{"formula": "intermetallic Mn2ReAl5", "sg": "Amm2", "xc": "LDA", "magnetic moment per atom [μ_B/atom]": 0.6}
{"formula": "cesium potassium gold arsenide (Cs3K2AuAs2)", "sg": "R-3m", "xc": "PET-OMat-S (machine-learned potential)", "bulk modulus B [GPa]": 16}
{"formula": "antifluorite Li2S", "sg": "Fm-3m", "xc": "PBEsol", "bulk modulus B [GPa]": 43, "observed": "bulk modulus = 52 GPa"}
{"formula": "As3Br2NaO4", "sg": "Amm2", "xc": "PBEsol+D3(BJ)", "calculated energy band gap [eV]": 1.3}
{"formula": "silver bismuth oxide (Ag5BiO5)", "sg": "C2/m", "case": "(001) plane strained biaxially by +0.8%", "xc": "PBEsol", "cell volume per atom [Å^3/atom]": 14}
{"formula": "Ti6MoCu", "sg": "Pmmm", "xc": "EAM (force field)", "remark": "doubtful: it relaxed to a cell whose proportions differ from the given one's by over 8%", "shear modulus (VRH average) [GPa]": 44.96, "VRH-averaged elastic modulus E [GPa]": 120.3, "Poisson's ratio (Voigt–Reuss–Hill average)": 0.338, "polycrystalline longitudinal elastic wave velocity vl [km/s]": 5.751, "aggregate shear-wave velocity VS [km/s]": 2.848, "Debye temperature ΘD from the average sound velocity [K]": 372.1}
{"formula": "intermetallic Mn3Fe3Pt2Ni2", "sg": "P4mm", "case": "pressurized to 1.5 GPa", "xc": "HSE06", "calculated energy band gap [eV]": 0.0}
{"formula": "L21 AlCo2Ti", "case": "ε = +3% along [001], all other strain components zero", "xc": "EAM (force field)", "E(ε) − E(0) [meV/atom]": 3.400, "longitudinal stress in uniaxial tension (+) or compression (−) [GPa]": 2.422}